Simulation summary

We ran DFT-r2SCAN on AgMg2Gd [Fm-3m, no. 225] and found that its states at the Fermi level per eV per atom of its element (Gd 5d) is 1.00, its states at the Fermi level per eV per atom of its element (Gd 4f) is 0.021 and its states at the Fermi level per eV per atom of its element (Ag 4d) is 0.058.
We ran DFT-r2SCAN on In4Pt4La [P63/mmc, no. 194] and found that its states at the Fermi level per eV per atom of its element (La 5d) is 0.41, its states at the Fermi level per eV per atom of its element (La 4f) is 0.052, its states at the Fermi level per eV per atom of its element (Pt 5d) is 0.20, its states at the Fermi level per eV per atom of its element (In 5s) is 0.061 and its states at the Fermi level per eV per atom of its element (In 5p) is 0.35.
We ran DFT-r2SCAN on Zn4PdRh [C2/m, no. 12] and found that its states at the Fermi level per eV per atom of its element (Rh 4d) is 0.43, its states at the Fermi level per eV per atom of its element (Pd 4d) is 0.12 and its states at the Fermi level per eV per atom of its element (Zn 3d) is 0.008.
When Sc4AsPTe2 [P2/m] is calculated with DFT-r2SCAN, the states at the Fermi level per eV per atom of its element (Sc 3d) is 0.80, the states at the Fermi level per eV per atom of its element (As 4s) is 0.004, the states at the Fermi level per eV per atom of its element (As 4p) is 0.057, the states at the Fermi level per eV per atom of its element (P 3p) is 0.049, the states at the Fermi level per eV per atom of its element (Te 5s) is 0.004 and the states at the Fermi level per eV per atom of its element (Te 5p) is 0.082.